## InGaZnO4 in a low-density amorphous state at 4.75 g/cm³, O atom (neighbours Ga at 1.84 Å (which has 4 O), In at 2.08 Å (5 O), In at 2.13 Å (5 O)), pristine structure from quench run 4, 1 eV line broadening, absolute energy scale set by the measured peak of ZnO
r²SCAN with half a core hole results
remark: such values missed their lab check; a learned potential made the glass
O K-edge onset energy (σ = 0.25 Mb): 531.11 eV
centre of gravity of the oxygen K-edge X-ray absorption spectrum over 528–548 eV: 538.92 eV
E_peak (O K-edge XAS, peak 1 of 3): 534.2 eV
hν at the 2nd of 3 O K-edge absorption maxima: 539.0 eV
energy of the 3rd of 3 absorption maxima at the oxygen K edge: 545.5 eV

## amorphous ternary oxide containing indium and gallium in a mole ratio of 1 to 1, O atom (neighbours In at 2.00 Å (which has 4 O), In at 2.04 Å (5 O)), pristine structure from quench run 4, 1 eV line broadening, absolute energy scale set by the measured peak of ZnO
r²SCAN with half a core hole results
remark: such values missed their lab check; a learned potential made the glass
O K-edge onset energy (σ = 0.25 Mb): 530.13 eV
centre of gravity of the oxygen K-edge X-ray absorption spectrum over 528–548 eV: 538.25 eV
E_peak (O K-edge XAS, peak 1 of 4): 532.2 eV
hν at the 2nd of 4 O K-edge absorption maxima: 534.0 eV
energy of the 3rd of 4 absorption maxima at the oxygen K edge: 536.6 eV
location of the 4th of 4 maxima in the O K-edge absorption cross-section: 545.0 eV

## amorphous In-Ga-Zn oxide (In:Ga:Zn = 1:1:2), O atom (of a hydroxyl; neighbours Ga at 1.87 Å (which has 4 O), Zn at 1.93 Å (4 O); H at 1.012 Å; 1.01 Å from the defect) at interstitial H (charge +1; as a hydroxyl; nearest metals Zn at 2.3 Å, Ga at 2.4 Å, Ga at 2.7 Å, Zn at 2.9 Å and Zn at 3.1 Å), 1 eV broadening, energy scale calibrated to ZnO's measured peak
LAK with a full core hole on r²SCAN geometries results
remark: such values missed their lab check; a learned potential made the glass; includes a lasting rearrangement of the glass
O K-edge onset energy (σ = 0.25 Mb): 533.72 eV
centre of gravity of the oxygen K-edge X-ray absorption spectrum over 528–548 eV: 539.67 eV
E_peak (O K-edge XAS, peak 1 of 2): 535.8 eV
hν at the 2nd of 2 O K-edge absorption maxima: 538.6 eV

## amorphous indium gallium zinc oxide with an atomic ratio of In:Ga:Zn = 1:1:4, O atom (of a hydroxyl; neighbours Zn at 2.00 Å (which has 4 O), Zn at 2.03 Å (4 O), Zn at 2.08 Å (6 O); H at 1.002 Å; 1.0 Å from the defect) at interstitial H (charge +1; as a hydroxyl; nearest metals Zn at 2.4 Å, Zn at 2.4 Å, Zn at 2.5 Å, Zn at 2.7 Å and Zn at 2.8 Å), broadening width 1 eV, energies corrected to reproduce the experimental peak in ZnO
r²SCAN with half a core hole results
remark: such values missed their lab check; a learned potential made the glass
O K-edge onset energy (σ = 0.25 Mb): 533.56 eV
centre of gravity of the oxygen K-edge X-ray absorption spectrum over 528–548 eV: 540.38 eV
E_peak (O K-edge XAS, peak 1 of 2): 540.8 eV
hν at the 2nd of 2 O K-edge absorption maxima: 545.6 eV

## amorphous indium gallium zinc oxide with an atomic ratio of In:Ga:Zn = 2:1:1, O atom (neighbours Ga at 1.85 Å (which has 4 O), Zn at 1.87 Å (3 O), Zn at 2.00 Å (5 O)), pristine structure from quench run 2, 1 eV line broadening, absolute energy scale set by the measured peak of ZnO
r²SCAN with a full core hole results
remark: such values missed their lab check; a learned potential made the glass
O K-edge onset energy (σ = 0.25 Mb): 531.74 eV
centre of gravity of the oxygen K-edge X-ray absorption spectrum over 528–548 eV: 538.54 eV
E_peak (O K-edge XAS, peak 1 of 4): 533.8 eV
hν at the 2nd of 4 O K-edge absorption maxima: 535.2 eV
energy of the 3rd of 4 absorption maxima at the oxygen K edge: 538.5 eV
location of the 4th of 4 maxima in the O K-edge absorption cross-section: 541.9 eV

## amorphous indium gallium zinc oxide with an atomic ratio of In:Ga:Zn = 4:2:3, O atom (of a hydroxyl; neighbours In at 2.22 Å (which has 6 O), In at 2.29 Å (6 O), In at 2.36 Å (7 O); H at 0.971 Å; 0.97 Å from the defect) at interstitial H (charge +1; as a hydroxyl; nearest metals In at 2.7 Å, Ga at 2.7 Å, In at 2.8 Å, In at 2.8 Å and Ga at 3.2 Å), broadening width 1 eV, energies corrected to reproduce the experimental peak in ZnO
r²SCAN with a full core hole results
remark: such values missed their lab check; a learned potential made the glass
O K-edge onset energy (σ = 0.25 Mb): 533.61 eV
centre of gravity of the oxygen K-edge X-ray absorption spectrum over 528–548 eV: 538.97 eV
E_peak (O K-edge XAS, peak 1 of 2): 535.1 eV
hν at the 2nd of 2 O K-edge absorption maxima: 539.2 eV

## amorphous indium gallium zinc oxide with an atomic ratio of In:Ga:Zn = 1:3:2, O atom (neighbours Ga at 1.83 Å (which has 4 O), Ga at 1.83 Å (5 O), Zn at 1.89 Å (4 O)), pristine structure from quench run 4, 1 eV line broadening, absolute energy scale set by the measured peak of ZnO
r²SCAN with a full core hole results
remark: such values missed their lab check; a learned potential made the glass
O K-edge onset energy (σ = 0.25 Mb): 533.14 eV
centre of gravity of the oxygen K-edge X-ray absorption spectrum over 528–548 eV: 538.80 eV
E_peak (O K-edge XAS, peak 1 of 2): 535.6 eV
hν at the 2nd of 2 O K-edge absorption maxima: 539.4 eV

## amorphous indium gallium zinc oxide with an atomic ratio of In:Ga:Zn = 1:2:1, O atom (neighbours Ga at 1.86 Å (which has 4 O), In at 2.13 Å (5 O), In at 2.23 Å (5 O), In at 2.31 Å (6 O); 2.62 Å from the defect) at an O vacancy (charge +2; the missing O was bonded to 1 In and 2 Ga; nearest metals Ga at 2.0 Å, In at 2.4 Å, Ga at 2.6 Å, Zn at 2.6 Å and In at 3.2 Å), broadening width 1 eV, energies corrected to reproduce the experimental peak in ZnO
LAK with a full core hole on r²SCAN geometries results
remark: such values missed their lab check; a learned potential made the glass; includes a lasting rearrangement of the glass
O K-edge onset energy (σ = 0.25 Mb): 531.72 eV
centre of gravity of the oxygen K-edge X-ray absorption spectrum over 528–548 eV: 538.96 eV
E_peak (O K-edge XAS, peak 1 of 2): 532.9 eV
hν at the 2nd of 2 O K-edge absorption maxima: 540.7 eV

## amorphous indium gallium zinc oxide with an atomic ratio of In:Ga:Zn = 3:1:1, O atom (neighbours Ga at 1.87 Å (which has 4 O), In at 2.13 Å (5 O), In at 2.16 Å (5 O)), pristine structure from quench run 4, 1 eV line broadening, absolute energy scale set by the measured peak of ZnO
r²SCAN with a full core hole results
remark: such values missed their lab check; a learned potential made the glass
O K-edge onset energy (σ = 0.25 Mb): 532.13 eV
centre of gravity of the oxygen K-edge X-ray absorption spectrum over 528–548 eV: 538.64 eV
E_peak (O K-edge XAS, peak 1 of 3): 534.3 eV
hν at the 2nd of 3 O K-edge absorption maxima: 540.6 eV
energy of the 3rd of 3 absorption maxima at the oxygen K edge: 547.3 eV

## amorphous ternary oxide containing indium and gallium in a mole ratio of 3 to 1, O atom (neighbours In at 2.09 Å (which has 6 O), In at 2.12 Å (6 O), In at 2.18 Å (6 O), In at 2.31 Å (5 O)), pristine structure from quench run 1, 1 eV line broadening, absolute energy scale set by the measured peak of ZnO
LAK with a full core hole on r²SCAN geometries results
remark: such values missed their lab check; a learned potential made the glass
O K-edge onset energy (σ = 0.25 Mb): 531.96 eV
centre of gravity of the oxygen K-edge X-ray absorption spectrum over 528–548 eV: 538.36 eV
E_peak (O K-edge XAS, peak 1 of 2): 533.8 eV
hν at the 2nd of 2 O K-edge absorption maxima: 538.6 eV